DFT results

ZrNiRu2B2 in Cmmm, no. 65 was studied in DFT (r2SCAN), where its crystallographic density D_x equals 8.74 g cm⁻³, its crystal binding energy relative to isolated atoms equals 6.45 eV per atom and its density of states at the Fermi energy equals 0.433 per eV per atom.

Within r2SCAN+U+rVV10, K2FeF4 in I4/mmm, no. 139 is found to have a crystallographic density D_x of 3.17 g cm⁻³ and an energy relative to competing phases of -3 meV per atom.

Within DFT-PBEsol, PmPd6Bi in Fm-3m, no. 225 is found to have a crystallographic density D_x of 12.11 g cm⁻³ and a density of states at the Fermi energy of 0.39 per eV per atom.

RbAg3S2 in C2/m, no. 12 was studied in DFT (r2SCAN), where its crystallographic density D_x equals 5.64 g cm⁻³, its energy relative to competing phases equals 8 meV per atom and its crystal binding energy relative to isolated atoms equals 3.04 eV per atom.

Within DFT (r2SCAN), LiMnAs in P4/nmm, no. 129 is found to have a crystallographic density D_x of 4.17 g cm⁻³ and a crystal binding energy relative to isolated atoms of 3.27 eV per atom. When it is measured, the density is 4.02 g/cm³ (LiMnP type, measured density).

Within r2SCAN+rVV10, Eu4P2O in I4/mmm, no. 139 is found to have a crystallographic density D_x of 6.77 g cm⁻³, an energy relative to competing phases of 34 meV per atom, a crystal binding energy relative to isolated atoms of 4.64 eV per atom and a density of states at the Fermi energy of 0.10 per eV per atom.

Within DFT (r2SCAN), KNaCo2O4 in I-4, no. 82 is found to have a crystallographic density D_x of 3.70 g cm⁻³, an energy relative to competing phases of 103 meV per atom and a crystal binding energy relative to isolated atoms of 4.27 eV per atom.

Within DFT (r2SCAN), Lu2CuO4 in I4/mmm, no. 139 is found to have a crystallographic density D_x of 9.68 g cm⁻³, an energy relative to competing phases of 74 meV per atom and a crystal binding energy relative to isolated atoms of 6.32 eV per atom.

Within DFT-PBE, PtSiSb in P2_13, no. 198 is found to have a crystallographic density D_x of 9.53 g cm⁻³, an energy relative to competing phases of 108 meV per atom, a crystal binding energy relative to isolated atoms of 4.64 eV per atom and a density of states at the Fermi energy of 0.52 per eV per atom.

KPH2 in P21/m was studied in DFT (r2SCAN), where its crystallographic density D_x equals 1.48 g cm⁻³, its energy relative to competing phases equals -49 meV per atom and its crystal binding energy relative to isolated atoms equals 2.58 eV per atom.

Within DFT (r2SCAN), Ni4BeB in I422, no. 97 is found to have a crystallographic density D_x of 7.98 g cm⁻³, an energy relative to competing phases of 40 meV per atom, a crystal binding energy relative to isolated atoms of 5.04 eV per atom and a density of states at the Fermi energy of 0.59 per eV per atom.

BaCa2MgSi2O8 in P-3, no. 147 was studied in DFT (r2SCAN), where its crystallographic density D_x equals 4.08 g cm⁻³, its energy relative to competing phases equals -11 meV per atom and its crystal binding energy relative to isolated atoms equals 6.12 eV per atom.

La2RuOsSi2 in P-4m2, no. 115 was studied in DFT (r2SCAN), where its crystallographic density D_x equals 7.97 g cm⁻³, its energy relative to competing phases equals -4 meV per atom, its crystal binding energy relative to isolated atoms equals 6.05 eV per atom and its density of states at the Fermi energy equals 0.72 per eV per atom.

Within DFT (r2SCAN), PrAu5Zn in P42/mmc is found to have a crystallographic density D_x of 14.57 g cm⁻³ and a density of states at the Fermi energy of 0.362 per eV per atom.

Ag2TeS3 in P-1 was studied in r2SCAN+rVV10, where its crystallographic density D_x equals 5.90 g cm⁻³, its energy relative to competing phases equals 23 meV per atom and its crystal binding energy relative to isolated atoms equals 3.07 eV per atom.

Within DFT-PBE, U2IrC2 in I4/mmm, no. 139 is found to have a crystallographic density D_x of 15.22 g cm⁻³, an energy relative to competing phases of -52 meV per atom, a crystal binding energy relative to isolated atoms of 7.46 eV per atom and a density of states at the Fermi energy of 1.63 per eV per atom.

Li5Nd4LuSe2S8 in P-1, no. 2 was studied in DFT (r2SCAN), where its crystallographic density D_x equals 4.48 g cm⁻³ and its energy relative to competing phases equals 23 meV per atom.

Within r2SCAN+rVV10, Li2CoBr2Cl2 in Imma, no. 74 is found to have a crystallographic density D_x of 3.43 g cm⁻³, an energy relative to competing phases of 31 meV per atom and a crystal binding energy relative to isolated atoms of 3.43 eV per atom.

calcite-type FeBO3 in R-3c was studied in r2SCAN+U, where its crystallographic density D_x equals 4.23 g cm⁻³. As measured, it has a density of 4.28 g/cm³ (trigonal, 298 K, X-ray density).

K2CoO3 in Cm, no. 8 was studied in r2SCAN+rVV10, where its crystallographic density D_x equals 2.93 g cm⁻³ and its crystal binding energy relative to isolated atoms equals 4.04 eV per atom.

Within DFT-PBEsol, CuFeO(PO4) in C2/c, no. 15 is found to have a crystallographic density D_x of 4.37 g cm⁻³.

Within DFT (r2SCAN), CoC4N3 in R-3c, no. 167 is found to have a crystallographic density D_x of 2.86 g cm⁻³, an energy relative to competing phases of 585 meV per atom and a crystal binding energy relative to isolated atoms of 5.61 eV per atom.

CsNiO2 in C2/c, no. 15 was studied in DFT (r2SCAN), where its crystallographic density D_x equals 4.22 g cm⁻³, its energy relative to competing phases equals 14 meV per atom and its crystal binding energy relative to isolated atoms equals 4.07 eV per atom.

Within r2SCAN+rVV10, Cs2SrCaBr6 in I4/m, no. 87 is found to have a crystallographic density D_x of 3.83 g cm⁻³ and a crystal binding energy relative to isolated atoms of 3.73 eV per atom.

Within r2SCAN+rVV10, BaCd2As2 in I4/mmm, no. 139 (non-spin-polarized) is found to have a crystallographic density D_x of 6.52 g cm⁻³ and a crystal binding energy relative to isolated atoms of 2.95 eV per atom.

Within DFT-PBEsol, NaBa2NCl2 in P-3m1, no. 164 is found to have a crystallographic density D_x of 4.20 g cm⁻³.

ScCu5 in F-43m was studied in DFT (r2SCAN), where its crystallographic density D_x equals 7.61 g cm⁻³, its crystal binding energy relative to isolated atoms equals 4.08 eV per atom and its density of states at the Fermi energy equals 0.58 per eV per atom.

Within r2SCAN+rVV10, Bi2Sn5I10 in P-3m1, no. 164 is found to have a crystallographic density D_x of 5.53 g cm⁻³, an energy relative to competing phases of 13 meV per atom and a crystal binding energy relative to isolated atoms of 2.62 eV per atom.

Cd(OH)2 in P-3m1 was studied in r2SCAN+rVV10, where its crystallographic density D_x equals 5.01 g cm⁻³, its energy relative to competing phases equals -21 meV per atom and its crystal binding energy relative to isolated atoms equals 3.53 eV per atom. Experiment gives Cd(OH)2 (P-3m1) a density of 4.79 g/cm³ (hexagonal).

Mn3Cd3As2Te3 in Imm2, no. 44 was studied in r2SCAN+rVV10, where its crystallographic density D_x equals 5.55 g cm⁻³, its energy relative to competing phases equals 61 meV per atom and its crystal binding energy relative to isolated atoms equals 2.95 eV per atom.

Within DFT-PBE, HfTaAl3C4 in P-6m2 is found to have a crystallographic density D_x of 7.80 g cm⁻³, an energy relative to competing phases of 38 meV per atom, a crystal binding energy relative to isolated atoms of 6.62 eV per atom and a density of states at the Fermi energy of 0.14 per eV per atom.

Ni6Mn3Se4S4 in R3m, no. 160 was studied in DFT-PBE, where its crystallographic density D_x equals 5.92 g cm⁻³, its energy relative to competing phases equals 29 meV per atom, its crystal binding energy relative to isolated atoms equals 4.10 eV per atom and its density of states at the Fermi energy equals 0.43 per eV per atom.